DFT results

Formula; Functional; Remark; Dissociation enthalpy at 298 K [kJ/mol]
gas-phase reaction [GaH2Br]2 → 2 GaH2Br; r²SCAN-D4//PBE0-D3(BJ); not checked against measurements; 105.1
gas-phase reaction [ScMe3]2 → 2 ScMe3; CCSD(T)//PBE0-D3(BJ); not checked against measurements; 239.6